MoW2NbS8 in P3m1 / PBE+D3(BJ) / lattice constant a: 3.187 Å / lattice constant c: 24.04 Å
B2 PdAl in Pm-3m, Y_Al defect, 1 out of 16 / PBEsol / lattice constant a: 3.074 Å / mean distance from the doped site to its 8 nearest neighbours: 2.777 Å / change in volume per atom: 3.068 %
cubic ZnS, As_S defect, 1 out of 16 / PBEsol / lattice constant a: 5.374 Å / mean distance from the doped site to its 4 nearest neighbours: 2.372 Å / change in volume per atom: 0.921 %
GaAl2PAs2 in Pm, Se substituting for P (next to 3 Al and 1 Ga), 1 in 4 / PBE / lattice constant a: 6.974 Å / lattice constant b: 4.042 Å / lattice constant c: 9.835 Å / mean distance from the doped site to its 4 nearest neighbours: 2.588 Å / change in volume per atom: 1.998 %